{"compound": "substitutional In on Si site 2 of plane 2, with 4 Si nearest neighbors, in sample 10 of an amorphous Ti0.50Si0.50 contact to Si", "method": "r2SCAN (VASP, relaxed, spin orbit: False)", "segregation energy from the bulk [eV]": -0.808, "shift of the electron barrier [eV]": 0.263, "volume added by the dopant [Å³]": 6.29}
{"compound": "substitutional B on Si site 2 (2 Ti, 3 Ge and 2 Si neighbors) in the amorphous Ti0.50(Si,Ge)0.50 contact layer on Si0.5Ge0.5 (sample 1)", "method": "HSE06+SOC", "segregation energy from the bulk [eV]": -0.757, "shift of the electron barrier [eV]": 0.168}